the lanthanum cobalt antimonide La$_{2}$CoSb$_{3}$ in P2$_{1}$/m was studied in r2SCAN+rVV10, where its ΔE$_{f}$ equals -0.96 eV per atom.
jagüéite (Cu$_{2}$Pd$_{3}$Se$_{4}$) was studied in r2SCAN, where its ΔE$_{f}$ equals -0.29 eV per atom.
Be$_{2}$CON$_{2}$ in Pmn2$_{1}$ was studied in r2SCAN, where its ΔE$_{f}$ equals -1.37 eV per atom.
MnFe2Pd in P63/mmc was studied in r2SCAN, where its ΔE$_{f}$ equals 0.07 eV per atom.